Calculated properties

trigonal BaRhAsO$_{6}$ (space group P312, no. 149) was studied in r²SCAN, where its specific heat capacity at constant volume c$_{V}$ (T = 298 K) equals 0.405 J/(g K).
PbCrO(BO3) (space group Pnma) was studied in r2SCAN+U, where its specific heat capacity at constant volume c$_{V}$ (T = 298 K) equals 0.350 J/(g K).
Within r²SCAN, Na2CaP4O12 (space group P4/nbm) is found to have a specific heat capacity at constant volume c$_{V}$ (T = 298 K) of 0.770 J/(g K).
C2H10N2O12S4Zn3 (space group C2/c) was studied in r2SCAN+rVV10, where its specific heat capacity at constant volume c$_{V}$ (T = 298 K) equals 0.743 J/(g K).
alpha-SnF$_{2}$ (space group C2/c, no. 15) was studied in r²SCAN, where its specific heat capacity at constant volume c$_{V}$ (T = 298 K) equals 0.436 J/(g K).
Within r2SCAN+rVV10, monoclinic Ca$_{6}$S$_{5}$ (space group C2/m, no. 12) is found to have a specific heat capacity at constant volume c$_{V}$ (T = 298 K) of 0.632 J/(g K).
BaZn(SeO4)2 (space group R-3) was studied in r²SCAN, where its specific heat capacity at constant volume c$_{V}$ (T = 298 K) equals 0.457 J/(g K).
Within r2SCAN+rVV10, tetragonal AgCuAl$_{2}$Te$_{4}$ (space group I-42m, no. 121) is found to have a specific heat capacity at constant volume c$_{V}$ (T = 298 K) of 0.256 J/(g K).
monoclinic TiSn$_{6}$F$_{16}$ (space group C2/c, no. 15) was studied in r2SCAN+rVV10, where its specific heat capacity at constant volume c$_{V}$ (T = 298 K) equals 0.477 J/(g K).
Within r²SCAN, monoclinic NbSbO$_{5}$ (space group C2/c, no. 15) is found to have a specific heat capacity at constant volume c$_{V}$ (T = 298 K) of 0.433 J/(g K).
Within r²SCAN, rhombohedral Ga$_{2}$(SeO$_{4}$)$_{3}$ (space group R-3, no. 148) is found to have a specific heat capacity at constant volume c$_{V}$ (T = 298 K) of 0.532 J/(g K).
Within r2SCAN+rVV10, rhombohedral RbCeTe$_{2}$ (space group R-3m, no. 166) is found to have a specific heat capacity at constant volume c$_{V}$ (T = 298 K) of 0.204 J/(g K).
Within r²SCAN, monoclinic KNaZnP$_{2}$O$_{7}$ (space group P2$_{1}$/c, no. 14) is found to have a specific heat capacity at constant volume c$_{V}$ (T = 298 K) of 0.685 J/(g K).
hexagonal LaSF (space group P6$_{3}$/mmc, no. 194) was studied in r²SCAN, where its specific heat capacity at constant volume c$_{V}$ (T = 298 K) equals 0.360 J/(g K).
monoclinic Mg$_{2}$V$_{2}$O$_{7}$ (space group C2/m, no. 12) was studied in r²SCAN, where its specific heat capacity at constant volume c$_{V}$ (T = 298 K) equals 0.759 J/(g K).
Within r²SCAN, tetragonal Pr$_{2}$Mn$_{2}$O$_{3}$Se$_{2}$ (space group I4/mmm, no. 139) is found to have a specific heat capacity at constant volume c$_{V}$ (T = 298 K) of 0.333 J/(g K).
MgAs2Se4 (space group R-3m) was studied in r2SCAN+rVV10, where its specific heat capacity at constant volume c$_{V}$ (T = 298 K) equals 0.341 J/(g K).
Within r²SCAN, Ba2SrSi6O12N2 (space group P-3) is found to have a specific heat capacity at constant volume c$_{V}$ (T = 298 K) of 0.499 J/(g K).
Within r2SCAN+rVV10, CsSr2Cl5 (space group Immm) is found to have a specific heat capacity at constant volume c$_{V}$ (T = 298 K) of 0.396 J/(g K).
Within r2SCAN+rVV10, orthorhombic BaCaMgAsP (space group Cmc2$_{1}$, no. 36) is found to have a specific heat capacity at constant volume c$_{V}$ (T = 298 K) of 0.379 J/(g K).
Within r²SCAN, beta-FeP$_{4}$ is found to have a specific heat capacity at constant volume c$_{V}$ (T = 298 K) of 0.551 J/(g K).
monoclinic LaCo$_{3}$O$_{6}$ (space group C2/m, no. 12) was studied in r2SCAN+U, where its specific heat capacity at constant volume c$_{V}$ (T = 298 K) equals 0.424 J/(g K).
monoclinic Cs$_{2}$Cu$_{3}$TiF$_{12}$ (space group P2$_{1}$/c, no. 14) was studied in r²SCAN, where its specific heat capacity at constant volume c$_{V}$ (T = 298 K) equals 0.526 J/(g K).
orthorhombic Mg$_{2}$ZnSeS$_{2}$ (space group Cmc2$_{1}$, no. 36) was studied in r²SCAN, where its specific heat capacity at constant volume c$_{V}$ (T = 298 K) equals 0.524 J/(g K).
Within r²SCAN, tetragonal Ca$_{4}$ZnO$_{5}$ (space group I4, no. 79) is found to have a specific heat capacity at constant volume c$_{V}$ (T = 298 K) of 0.686 J/(g K).
Within r2SCAN+rVV10, monoclinic C$_{12}$H$_{18}$BaN$_{8}$O$_{10}$ (space group C2, no. 5) is found to have a specific heat capacity at constant volume c$_{V}$ (T = 298 K) of 0.843 J/(g K).
tetragonal BaSeS$_{2}$ (space group P-42$_{1}$m, no. 113) was studied in r2SCAN+rVV10, where its specific heat capacity at constant volume c$_{V}$ (T = 298 K) equals 0.332 J/(g K).
beta-BiI (space group C2/m) was studied in r2SCAN+rVV10, where its specific heat capacity at constant volume c$_{V}$ (T = 298 K) equals 0.147 J/(g K).
Within r²SCAN, cubic Tm$_{2}$S$_{3}$ (space group Ia-3, no. 206) is found to have a specific heat capacity at constant volume c$_{V}$ (T = 298 K) of 0.265 J/(g K).
orthorhombic InGaS$_{3}$ (space group Cmc2$_{1}$, no. 36) was studied in r2SCAN+rVV10, where its specific heat capacity at constant volume c$_{V}$ (T = 298 K) equals 0.401 J/(g K).
monoclinic BaPt(SO$_{4}$)$_{2}$ (space group C2/m, no. 12) was studied in r²SCAN, where its specific heat capacity at constant volume c$_{V}$ (T = 298 K) equals 0.378 J/(g K).
Within r²SCAN, Ca2CrN3 (space group P-1) is found to have a specific heat capacity at constant volume c$_{V}$ (T = 298 K) of 0.647 J/(g K).